DFT results

RaCo2(PO4)2 (R-3) by r2SCAN+U -> electric field gradient (EFG) Vzz at radium nuclei 26.2 ×10²¹ V/m², ηQ(Ra) 0.00, electric field gradient (EFG) Vzz at cobalt nuclei 10.6 ×10²¹ V/m², ηQ(Co) 0.00, size of the Co NMR quadrupolar coupling CQ 108 MHz, highest nuclear quadrupole resonance frequency of cobalt 23.1 MHz
In1 Ir1 La2 (P4/mmm) by r2SCAN meta-GGA -> electric field gradient (EFG) Vzz at lanthanum nuclei -1.92 ×10²¹ V/m², ηQ(La) 0.00, size of the La NMR quadrupolar coupling CQ 9.57 MHz, highest nuclear quadrupole resonance frequency of lanthanum 2.05 MHz, electric field gradient (EFG) Vzz at indium nuclei -12.4 ×10²¹ V/m², ηQ(In) 0.00
Cl11 K1 Tc2 (P-1) by r2SCAN+rVV10 -> electric field gradient (EFG) Vzz at potassium nuclei -0.68 ×10²¹ V/m², ηQ(K) 0.59, size of the K NMR quadrupolar coupling CQ 0.996 MHz, highest nuclear quadrupole resonance frequency of potassium 0.526 MHz
RbKRe2O8 (C2/m) by r2SCAN meta-GGA -> electric field gradient (EFG) Vzz at rubidium nuclei -2.31 ×10²¹ V/m², ηQ(Rb) 0.84, size of the Rb NMR quadrupolar coupling CQ 7.45 MHz, highest nuclear quadrupole resonance frequency of rubidium 4.14 MHz, electric field gradient (EFG) Vzz at potassium nuclei -3.05 ×10²¹ V/m², ηQ(K) 0.01
Ag2 Ba6 Ir1 (P2₁/c) by r2SCAN meta-GGA -> electric field gradient (EFG) Vzz at silver nuclei 3.42 ×10²¹ V/m², ηQ(Ag) 0.78
Ir3 Rh1 (I4/mmm) by r2SCAN meta-GGA -> electric field gradient (EFG) Vzz at rhodium nuclei -0.14 ×10²¹ V/m², ηQ(Rh) 0.00
As1 Cu2 O7 P1 (Cm) by r2SCAN+U -> electric field gradient (EFG) Vzz at copper nuclei -19.3 ×10²¹ V/m², ηQ(Cu) 0.51, size of the Cu NMR quadrupolar coupling CQ 103 MHz, highest nuclear quadrupole resonance frequency of copper 53.7 MHz, electric field gradient (EFG) Vzz at arsenic nuclei 16.1 ×10²¹ V/m², ηQ(As) 0.10
SrYAgTeSe2 (Cmcm) by r2SCAN+rVV10 -> electric field gradient (EFG) Vzz at yttrium nuclei 3.50 ×10²¹ V/m², ηQ(Y) 0.20, electric field gradient (EFG) Vzz at tellurium nuclei 10.2 ×10²¹ V/m², ηQ(Te) 0.88, electric field gradient (EFG) Vzz at selenium nuclei 10.5 ×10²¹ V/m², ηQ(Se) 0.32
Ir4 Ni1 P3 Y2 (P-4m2) by r2SCAN meta-GGA -> electric field gradient (EFG) Vzz at yttrium nuclei -2.42 ×10²¹ V/m², ηQ(Y) 0.40, electric field gradient (EFG) Vzz at nickel nuclei -2.65 ×10²¹ V/m², ηQ(Ni) 0.00, size of the Ni NMR quadrupolar coupling CQ 10.4 MHz, highest nuclear quadrupole resonance frequency of nickel 5.19 MHz
Cu3 Pd1 Zn1 (C2/m) by r2SCAN meta-GGA -> electric field gradient (EFG) Vzz at palladium nuclei -3.27 ×10²¹ V/m², ηQ(Pd) 0.01, size of the Pd NMR quadrupolar coupling CQ 52.2 MHz, highest nuclear quadrupole resonance frequency of palladium 15.7 MHz, electric field gradient (EFG) Vzz at zinc nuclei 2.93 ×10²¹ V/m², ηQ(Zn) 0.01
Br8 Fr6 Sn1 (R-3) by r2SCAN+rVV10 -> electric field gradient (EFG) Vzz at francium nuclei 7.45 ×10²¹ V/m², ηQ(Fr) 0.44, electric field gradient (EFG) Vzz at tin nuclei 0.98 ×10²¹ V/m², ηQ(Sn) 0.00
GdNpRu2 (P4/mmm) by r2SCAN meta-GGA -> electric field gradient (EFG) Vzz at gadolinium nuclei -3.80 ×10²¹ V/m², ηQ(Gd) 0.00, size of the Gd NMR quadrupolar coupling CQ 117 MHz, highest nuclear quadrupole resonance frequency of gadolinium 58.3 MHz, electric field gradient (EFG) Vzz at ruthenium nuclei 0.54 ×10²¹ V/m², ηQ(Ru) 0.00
Cs1 F6 K2 U1 (R3) by r2SCAN+U -> electric field gradient (EFG) Vzz at cesium nuclei 5.82 ×10²¹ V/m², ηQ(Cs) 0.00, size of the Cs NMR quadrupolar coupling CQ 0.483 MHz, highest nuclear quadrupole resonance frequency of cesium 0.104 MHz
O6 Sb1 Sr2 Y1 (P2₁/c) by r2SCAN meta-GGA -> electric field gradient (EFG) Vzz at antimony nuclei 0.81 ×10²¹ V/m², ηQ(Sb) 0.88, size of the Sb NMR quadrupolar coupling CQ 10.7 MHz, highest nuclear quadrupole resonance frequency of antimony 2.88 MHz
Mg1 Mn6 P4 (P-6m2) by r2SCAN meta-GGA -> electric field gradient (EFG) Vzz at magnesium nuclei 0.17 ×10²¹ V/m², ηQ(Mg) 0.64, size of the Mg NMR quadrupolar coupling CQ 0.806 MHz, highest nuclear quadrupole resonance frequency of magnesium 0.226 MHz
Ag2 As2 Na2 Sr1 (R-3m) by r2SCAN meta-GGA -> electric field gradient (EFG) Vzz at sodium nuclei -0.26 ×10²¹ V/m², ηQ(Na) 0.00, size of the Na NMR quadrupolar coupling CQ 0.656 MHz, highest nuclear quadrupole resonance frequency of sodium 0.328 MHz, electric field gradient (EFG) Vzz at strontium nuclei 0.43 ×10²¹ V/m², ηQ(Sr) 0.00